{"compound": "IrNiGe2Si2", "space_group": "#166", "system": "Al_Ge, substituted fraction x = 1/8", "method": "DFT (LDA)", "mean density of states in a window of roughly ±0.4 eV centred on E_F [states/eV per atom]": 0.310}
{"compound": "CaRh3O4", "space_group": "#223", "system": "F_O, substituted fraction x = 1/16", "method": "rMS-RPBEl", "mean density of states in a window of roughly ±0.4 eV centred on E_F [states/eV per atom]": 0.755}
{"compound": "HfMoAs", "space_group": "#157", "system": "Ge_As (9-fold site), substituted fraction x = 1/9", "method": "HSE12s", "mean density of states in a window of roughly ±0.4 eV centred on E_F [states/eV per atom]": 0.415}
{"compound": "Al4Zr2C5", "space_group": "#12", "system": "Se_C (next to 6 Zr), substituted fraction x = 1/15", "method": "DFT-r2SCAN", "mean density of states in a window of roughly ±0.4 eV centred on E_F [states/eV per atom]": 0.140}
{"compound": "HfPd2In", "space_group": "P4/mmm", "system": "Ag substituting for In, under +1.6% of biaxial strain in the (001) plane (on the ordered crystal's own axes), 25% Ag", "method": "TASK", "mean density of states in a window of roughly ±0.4 eV centred on E_F [states/eV per atom]": 0.487}
{"compound": "Ba4AsSe2", "space_group": "Cmcm", "method": "GAM", "mean density of states in a window of roughly ±0.4 eV centred on E_F [states/eV per atom]": 0.550}
{"compound": "Mo3VS3Te5", "space_group": "P1", "system": "W substituting for Mo (site 1 of 3), 1 in 6", "method": "mBEEF", "mean density of states in a window of roughly ±0.4 eV centred on E_F [states/eV per atom]": 0.306}
{"compound": "SrCaAuAl", "space_group": "Amm2", "method": "r2SCAN+SOC", "mean density of states in a window of roughly ±0.4 eV centred on E_F [states/eV per atom]": 0.717}
{"compound": "Ba2Ir3O9", "space_group": "#197", "method": "r2SCAN+SOC", "mean density of states in a window of roughly ±0.4 eV centred on E_F [states/eV per atom]": 0.483}
{"compound": "Ba5Sr5Mg2", "space_group": "#12", "method": "r2SCAN+rVV10+SOC", "mean density of states in a window of roughly ±0.4 eV centred on E_F [states/eV per atom]": 1.331}
{"compound": "CaMgTi4O8", "space_group": "Amm2", "method": "DFT-PBEsol", "remark": "doubtful: the average over energy may be far from the value at the Fermi level itself, and can even change the other way", "mean density of states in a window of roughly ±0.4 eV centred on E_F [states/eV per atom]": 0.421}
{"compound": "Ru2IrCo", "space_group": "#187", "system": "Ni_Ir, 25% Ni-doped", "method": "TM", "mean density of states in a window of roughly ±0.4 eV centred on E_F [states/eV per atom]": 1.071, "spin polarization around the Fermi energy [%]": -0.76, "largest on-site spin moment [Bohr magnetons]": 1.079}
{"compound": "Pt5S4Se3Te3", "space_group": "#1", "system": "P_S (site 4 of 4), substituted fraction x = 1/8", "method": "DFT-r2SCAN", "mean density of states in a window of roughly ±0.4 eV centred on E_F [states/eV per atom]": 0.213}
{"compound": "Zr6BiSb", "space_group": "#200", "system": "neutral V_Sb, 32-atom simulation cell", "method": "DFT-PBEsol", "mean density of states in a window of roughly ±0.4 eV centred on E_F [states/eV per atom]": 1.323}
{"compound": "SrMgPdZn", "space_group": "#160", "system": "K_Sr, substituted fraction x = 1/13", "method": "HSE12s", "mean density of states in a window of roughly ±0.4 eV centred on E_F [states/eV per atom]": 0.436}
{"compound": "Ag7Al", "space_group": "#225", "system": "Sn_Al, substituted fraction x = 1/4", "method": "DFT-r2SCAN", "mean density of states in a window of roughly ±0.4 eV centred on E_F [states/eV per atom]": 0.232}
{"compound": "Ge10SiC", "space_group": "#8", "system": "neutral Si_i, 36-atom simulation cell", "method": "GFN1-xTB (tight binding)", "mean density of states in a window of roughly ±0.4 eV centred on E_F [states/eV per atom]": 0.099}
{"compound": "Ta4NbCN4", "space_group": "#156", "method": "DFT (LDA)", "mean density of states in a window of roughly ±0.4 eV centred on E_F [states/eV per atom]": 0.320}
{"compound": "LaAg2Al2", "space_group": "#129", "method": "AM05", "mean density of states in a window of roughly ±0.4 eV centred on E_F [states/eV per atom]": 0.631}
{"compound": "Mg5Si3", "space_group": "#140", "system": "Zn_Mg (5-fold site), substituted fraction x = 1/40", "method": "DFT-HSE06", "remark": "doubtful: the cell isn't fully relaxed", "mean density of states in a window of roughly ±0.4 eV centred on E_F [states/eV per atom]": 0.242}
{"compound": "CuCoCl3I", "space_group": "#1", "method": "DFT-r2SCAN", "mean density of states in a window of roughly ±0.4 eV centred on E_F [states/eV per atom]": 0.610, "spin polarization around the Fermi energy [%]": -59.48, "largest on-site spin moment [Bohr magnetons]": 2.605}
{"compound": "hexagonal Pd2Si", "system": "Re_Si (site 2 of 2), 11.1% Re-doped", "method": "DFT-r2SCAN", "mean density of states in a window of roughly ±0.4 eV centred on E_F [states/eV per atom]": 0.311}
{"compound": "Ca2Ni3GaSi4", "space_group": "#115", "system": "Sr_Ca, substituted fraction x = 1/8", "method": "DFT-r2SCAN", "mean density of states in a window of roughly ±0.4 eV centred on E_F [states/eV per atom]": 0.383}
{"compound": "Y4AsSe3", "space_group": "#221", "system": "neutral Y_i, 32-atom simulation cell", "method": "LDA (VWN)", "mean density of states in a window of roughly ±0.4 eV centred on E_F [states/eV per atom]": 0.472}